[r2SCAN] Sc6PTe3S2 (C2/m): ε″ (interband, 0.5 eV) = 48, ε″ (interband, 0.75 eV) = 23, ε″ (interband, 1 eV) = 7.4, ε″ (interband, 1.25 eV) = 6.4, ε″ (interband, 1.5 eV) = 7.9, ε″ (interband, 2 eV) = 13
[r²SCAN+U] Y2NiMnO6 (P21/c): hole effective density of states (Nv) at 300 K = 6e+19 cm^-3, energy offset ΔE to the next same-spin valence band = 0.00 eV, depth of the opposite-spin valence-band top below the VBM = 0.42 eV
[r2SCAN] BaY2Mg3 (P4/mmm) (remark: metallic, and in good metals electrons carry most of the heat): K/μ = 1.74, longitudinal sound velocity = 3.95 km/s, transverse elastic wave velocity v_t = 2.26 km/s, average sound velocity = 2.51 km/s, θ_D = 236 K, minimum phonon thermal conductivity = 0.47 W/m-K
[r2SCAN] SrTm2O4 (Pnma): bulk modulus K = 135 GPa